Calculated properties

Mg3Pd (P63cm), r2SCAN structure | r²SCAN | ρλ along the a axis at constant λ 13.4 ×10⁻¹⁶ Ω m² | c-axis ρ₀λ figure of merit in the constant-mean-free-path approximation 11.7 ×10⁻¹⁶ Ω m² | resistivity scaling figure of merit ρλ (constant-λ approximation, from orientation-averaged σ) 12.8 ×10⁻¹⁶ Ω m²
amorphous multicomponent oxide with In, Ga and Zn cations in a mole ratio of 5:1:3, O atom (neighbours Ga at 1.84 Å (which has 4 O), Zn at 2.00 Å (4 O), In at 2.20 Å (6 O), In at 2.44 Å (6 O)), defect-free, quenched sample 2, 1 eV broadening, energy scale calibrated to ZnO's measured peak | r2SCAN with half a core hole (remark: not checked against measurements; a learned potential made the glass) | cross section at the 1st of 2 maxima in the O K-edge NEXAFS spectrum 1.22 Mb | O K-edge XAS peak cross-section (peak 2 of 2) 1.12 Mb
GaN, layered hexagonal, buckling suppressed by constraint, Dy dopant on 8.33% of cation sites, stress-free, one quasi-random Ga44Dy4N48 cell | HSE06 on r2SCAN+rVV10 geometries (remark: not checked against measurements; 4f levels left out) | valence band offset relative to the wurtzite phase (anion-aligned) 0.61 eV | CBM relative to wurtzite CBM (aligned at the anions) -0.05 eV
H-terminated Si(001)-(2×1), reaction SnCl2(g) + H* → SnHCl2* (insertion in a surface bond) at a surface Ge atom next to Si, 2.36 nm² cell | HSE06-D3(BJ)//r2SCAN+rVV10 with a ωB97M-V cluster correction (remark: not checked against measurements) | E(pre-reaction complex) − E(surface) − E(gas-phase reactant) -0.71 eV | E_rxn of the product vs. separated reactants -0.76 eV
CH3CH(CH3)CHC(CH3)CH3 adsorbed on Ru(10-15) | rev-vdW-DF2 (remark: this method missed its lab check on binding energies) | harmonic-oscillator adsorption free energy at 10 Pa, 200 °C -0.58 eV | harmonic-oscillator adsorption free energy at 10 Pa, 300 °C -0.27 eV | harmonic-oscillator adsorption free energy at 10 Pa, 400 °C 0.02 eV
amorphous TiO2 with 4.1 OH per nm², reaction [C5H13O2Si]* + Ru(tmm)(CO)3 → [C5H13O2Si]Ru(tmm)(CO)2* + CO (Ru(tmm)(CO)3 = tricarbonyl(trimethylenemethane)ruthenium) at a full inhibitor layer of trimethoxy(propyl)silane (bound by Si(nPr)(OMe)3 + H* → SiC5H13O2* + CH4O; 2.0 per nm²), 1.46 nm² cell, gas at 10 Pa | transition-state theory on optB88-vdW//r2SCAN+rVV10 (remark: not checked against measurements; one patch of a glass that a learned potential made; with estimated vibrations) | E_a for desorption of the gaseous product (Arrhenius, 250 °C) 0.25 eV | log10(k_des/s⁻¹) of the gaseous product at 250 °C 11.9
a-InGaZnO4, In atom (with a share of the trapped electrons; neighbours O at 2.14, 2.20, 2.30 and 2.36 Å; nearest metal In at 2.93 Å; 2.85 Å from the defect) at interstitial H (charge -1; as a hydroxyl; nearest metals Ga at 2.5 Å, In at 2.7 Å, In at 2.9 Å, In at 2.9 Å and Zn at 3.0 Å) | HSE06 on r2SCAN geometries (remark: such values missed their lab check, which had only other elements; a learned potential made the glass; it may ionize in a larger cell; metals trap two of the electrons, and in HSE06 such forms are almost never as stable as charge +1; includes a lasting rearrangement of the glass) | indium-115 quadrupolar coupling C_Q 166 MHz | EFG tensor asymmetry 0.62
CuLuSb2 (P4/nmm), r2SCAN structure | r2SCAN + Boltzmann transport with a constant mean free path (remark: this method missed its lab check; the mean Hall coefficient's sign depends on the scattering that is assumed; the bands' parts of the mean Hall coefficient nearly cancel, so unequal scattering could change even its sign; so anisotropic that a polycrystal's value can lie far from the mean) | low-field ordinary Hall constant at 295 K for a field applied along the a direction (positive if hole-like) -0.445 ×10⁻¹⁰ m³/C | low-field ordinary Hall coefficient R_H at 295 K for B ∥ c 1.77 ×10⁻¹⁰ m³/C | direction-averaged ordinary low-field Hall coefficient R_H at 295 K (negative for electrons) 0.293 ×10⁻¹⁰ m³/C
SiH3 adsorbed on Si-terminated ZrSi2(021) (axes c < a < b) | rev-vdW-DF2 | shortest adsorbate-surface Si-Si bond length 2.32 Å | minimum bond length from adsorbed-species silicon to surface zirconium 3.00 Å | minimum bond length from adsorbed-species hydrogen to surface zirconium 2.16 Å | length of the longest Si-H bond within the adsorbed species 1.56 Å
SiH2N(C(CH3)(NCH(CH3)2))(CH(CH3)2) adsorbed on the (111) surface of NiSi terminated by both Ni and Si | rev-vdW-DF2 | minimum bond length from adsorbed-species nitrogen to surface silicon 1.88 Å | minimum bond length from adsorbed-species silicon to surface nickel 2.22 Å | longest intra-adsorbate C-C bond length 1.54 Å | length of the longest C-N bond within the adsorbed species 1.50 Å | N–Si bond length in the adsorbate 1.87 Å | Si–H bond length in the adsorbate 1.50 Å
Cu (Fm-3m), Mg on Cu's site at the 1/2⟨110⟩ edge dislocation, Burgers vector 1/2⟨110⟩, line along ⟨112⟩, glide plane (111), one defect per 8.7 Å of line | r2SCAN on PBEsol geometries (remark: this method missed its lab check) | E_b to the dislocation, positive if attractive 0.32 eV
transition state for H diffusion into W(110), the most weakly bound atom of an adsorbed layer of 15.8 H atoms/nm² (9 per cell), with the others left on the surface, between its most stable site on the surface and that up to 2.15 Å deep | rev-vdW-DF2 (remark: the saddle leads to a state with another adatom moved) | maximum host-atom displacement induced by all H atoms in the cell 0.27 Å | energy cost of the host-lattice distortion caused by all H atoms in the cell together 0.54 eV
L12 NbZn3 | GGA-PBEsol (remark: not checked against measurements) | squared Drude plasma energy 21.1 eV²
amorphous SiO2 with 4.1 OH/nm², reaction O-H* + MoF6 → O-MoF5* + HF at a full inhibitor layer of acetic acid (bound by AcOH + OH* → C2H3O2* + H2O; 3.4 per nm²), less one molecule per cell,, 1.45 nm² cell, gas at 10 Pa | transition-state theory on r2SCAN+rVV10 (remark: not checked against measurements; one patch of a glass that a learned potential made; the slab has a lower form; with estimated vibrations) | base-10 logarithm of the Arrhenius A factor for reaction from the adsorbed precursor state in s⁻¹ at 400 °C 13.2 | log10[k(400 °C)/s⁻¹] for the adsorbed precursor state reacting 7.3
GaSb (gallium antimonide), In_Ga, neutral, 1e20 defects/cm³ | HSE06 (partly with r2SCAN force constants) + T-matrix and Boltzmann transport (remark: the same calculation in r2SCAN missed its lab check) | lattice thermal conductivity (T = 300 K, boundary mean free path Λ_b = 20 nm) 4.24 W/(m K) | lattice thermal conductivity (T = 300 K, boundary mean free path Λ_b = 100 nm) 9.22 W/(m K) | lattice thermal conductivity (T = 300 K, boundary mean free path Λ_b = 1000 nm) 18.6 W/(m K)
rutile TiO2 with 4 Ti replaced by Zr in a supercell of 8 formula units, one quasi-random cell, stress-free, space group P1, the ideal rutile cell's axes a ≤ b | GGA-PBEsol (remark: the same calculation in PBEsol on the r2SCAN+rVV10 structure missed its lab check) | electronic dielectric constant along a 5.84 | high-frequency relative permittivity ε_∞ in the b direction 5.83 | optical-frequency dielectric constant for E ∥ c 6.80